* LaAlCl6 (C2): PBEsol0 theoretical band gap 6.5 eV
* Co2Ag3Ru3 (No. 38): SCAN+rVV10 theoretical band gap 0.0 eV
* CaNa2Se2 (No. 164), fixed CaAg2Se2 cell: WC theoretical band gap 2.7 eV
* Ge2Si11C (No. 44), fixed Sn2Si11C cell: v2-sregTM theoretical band gap 0.0 eV
* CaRh2S6 (No. 162): r²SCAN-L theoretical band gap 0.0 eV
* LiPbTeF (No. 129): GGA-PBEsol theoretical band gap 1.0 eV
* Pb2OF2 (No. 137): PBE0@PBE theoretical band gap 4.5 eV
* CrTiNbN3 (No. 107): HSE (remark: not the ground state) theoretical band gap 0.0 eV
* C7H6N4Se (P-1): HSE06+D3(BJ) theoretical band gap 2.5 eV
* cinnabar cadmium telluride: HSE theoretical band gap 1.0 eV; vs experiment: CdTe (cubic, F-43m): band gap 1.45 eV
* RuRhNiIr (Cmm2): BLYP theoretical band gap 0.0 eV
* C22H19NOSe (No. 1), 3 GPa: r²SCAN+rVV10 theoretical band gap 2.1 eV
* Rb2InAsBr6 (No. 148): PBE0 theoretical band gap 1.8 eV
* ordered In0.25Ga0.375Al0.375As (No. 156), biaxially strained by -2.4% in the (10-10) plane: SOGGA theoretical band gap 0.2 eV
* CaBi2ZrO6 (No. 146): GW (G0W0@HSE06) theoretical band gap 4.5 eV
* LiFeHfSnO6 (R3), on the lattice of LiFeHfTiO6: HSEsol theoretical band gap 3.5 eV